rev-vdW-DF2 with HSE06 band edges gives a Rh substitutional on Zr (Rh_Zr) in ZrO2 (No. 137) (with the pure elements as reservoirs) (remark: not checked against measurements) a midgap formation energy of 9.76 eV and a lowest-formation-energy charge state at midgap of -1 e.

r2SCAN with HSE06 band edges gives Al on In's site in bixbyite In2O3 (Ia-3) (on the 8a site with 6 O neighbours at a mean 2.18 Å, with the pure elements as reservoirs) (remark: not checked against measurements) a midgap formation energy of -2.82 eV and a lowest-formation-energy charge state at midgap of 0.00 e.

DFT-HSE06 predicts that F on O's site in α-TeO2 (P41212) (with the pure elements as reservoirs) (remark: not checked against measurements) has a midgap formation energy of -0.88 eV, a lowest-formation-energy charge state at midgap of 1 e, an E_form at the VBM (q = +1) of -2.98 eV and an E_form at the VBM (q = -1) of 2.65 eV.

DFT-HSE06 predicts that a Nb substitutional on C (Nb_C) in 4H-SiC (No. 186) (on the 2a site with 4 Si neighbours at a mean 1.89 Å, with the pure elements as reservoirs) (remark: a hybrid suits this metal reservoir poorly; not checked against measurements) has a midgap formation energy of 7.90 eV, a lowest-formation-energy charge state at midgap of 1 e, an E_form at the VBM (q = +3) of 4.75 eV, an E_form at the VBM (q = +2) of 5.01 eV, an E_form at the VBM (q = +1) of 6.33 eV and an E_form at the VBM (q = 0) of 8.82 eV.

rev-vdW-DF2 with HSE06 band edges gives a Fe substitutional on Al (Fe_Al) in normal spinel MgAl2O4 (with the pure elements as reservoirs) (remark: not checked against measurements) a midgap formation energy of 5.17 eV and a lowest-formation-energy charge state at midgap of 0.00 e.

r2SCAN with HSE06 band edges predicts that substitutional Ag (Ag_Ge) in Ge-I (with the pure elements as reservoirs) (remark: an unsure finite-size correction; not checked against measurements) has a midgap formation energy of 1.98 eV and a lowest-formation-energy charge state at midgap of -1 e.

r2SCAN with HSE06 band edges predicts that a Ru substitutional on Al (Ru_Al) in YAl3N4 (No. 8) (an ordered alloy, on the 2a site with 4 N neighbours at a mean 1.95 Å, in the growth that favours it most, with chemical potentials relative to the elements of 0 eV for Ru and -2.23 eV for Al) (remark: the host itself is unstable; the chemical potentials are unsure; not checked against measurements) has a midgap formation energy of 2.88 eV.

DFT-HSE06 gives an interstitial Si atom (Si_i) in wurtzite ZnO (No. 186) (with the pure elements as reservoirs) (remark: a lower state may be missing; not checked against measurements) a midgap formation energy of -1.58 eV, a lowest-formation-energy charge state at midgap of 4 e and an E_form at the VBM (q = +4) of -6.67 eV.

r2SCAN+rVV10 with HSE06 band edges gives a W substitutional on Cd (W_Cd) in wurtzite CdS (No. 186) (with the pure elements as reservoirs) (remark: not checked against measurements) a midgap formation energy of 2.46 eV and a lowest-formation-energy charge state at midgap of 2 e.

rev-vdW-DF2 with HSE06 band edges predicts that Bi on Al's site in CuAu-ordered GaAlAs2 (an ordered alloy, with the pure elements as reservoirs) (remark: not checked against measurements) has a midgap formation energy of 2.76 eV and a lowest-formation-energy charge state at midgap of 0.00 e.

rev-vdW-DF2 with HSE06 band edges gives an interstitial P atom (P_i) in 3R-InSe (with the pure elements as reservoirs) (remark: a lower state may be missing; not checked against measurements) a midgap formation energy of 1.99 eV and a lowest-formation-energy charge state at midgap of 0.00 e.

DFT-HSE06 gives interstitial Cl in zinc-blende GaP (F-43m) (with the pure elements as reservoirs) (remark: a lower state may be missing; not checked against measurements) a midgap formation energy of 2.57 eV, a lowest-formation-energy charge state at midgap of 1 e, an E_form at the VBM (q = +1) of 1.44 eV and an E_form at the VBM (q = -1) of 4.66 eV.

rev-vdW-DF2 with HSE06 band edges gives an interstitial Li atom (Li_i) in cubic Y2O3 (with the pure elements as reservoirs) (remark: a lower state may be missing; not checked against measurements) a midgap formation energy of -0.83 eV and a lowest-formation-energy charge state at midgap of 1 e.

rev-vdW-DF2 with HSE06 band edges predicts that an As substitutional on Al (As_Al) in rhombohedral LaAlO3 (No. 167) (with the pure elements as reservoirs) (remark: not checked against measurements) has a midgap formation energy of 6.11 eV and a lowest-formation-energy charge state at midgap of 2 e.

rev-vdW-DF2 with HSE06 band edges gives P on Nb's site in B-Nb2O5 (C2/c) (with the pure elements as reservoirs) (remark: not checked against measurements) a midgap formation energy of 4.13 eV and a lowest-formation-energy charge state at midgap of 0.00 e.

rev-vdW-DF2 with HSE06 band edges gives an interstitial Mo atom (Mo_i) in Si-I (with the pure elements as reservoirs) (remark: a lower state may be missing; not checked against measurements) a midgap formation energy of 2.31 eV and a lowest-formation-energy charge state at midgap of 0.00 e.